Simulation summary

Sn₉Si₇ (#6); PBEsol; mean distance d_avg of the 4 nearest atoms from the Sn site 2.701 Å
ScTaSe2Te2 (P3m1), +2% uniaxial strain along [11-20], other dimensions held; PBE+D3(BJ); nearest-neighbor distance averaged over all atoms 2.702 Å; minimum first-shell distance around Sc 2.576 Å; largest Sc–ligand distance in the first coordination shell 2.579 Å
WTiO₅ (#6); PET-OMat-S (machine-learned potential) (remark: without LO-TO splitting); highest phonon wavenumber at q = 0 (without LO–TO splitting) 889 cm-1
Ir₇V₄Si₆ (#229); PBE; V/N 14.3 Å³/atom
Sb₂CO₅ (#44), at p = 1.5 GPa; LDA; V/N 12.3 Å³/atom
V₃HfSi₄ (#6); PET-OMat-S (machine-learned potential); ΔH_f -0.47 eV per atom
Ti₂PbSrO₆ (#25); PBE (remark: doubtful); electron effective mass 0.93 m_0
SnS (#225), lattice parameters set to GeS values; WC; theoretical VBM–CBM gap 0.00 eV [expt.: unstrained SnS (orthorhombic): band gap 1.09 eV (indirect, bulk)]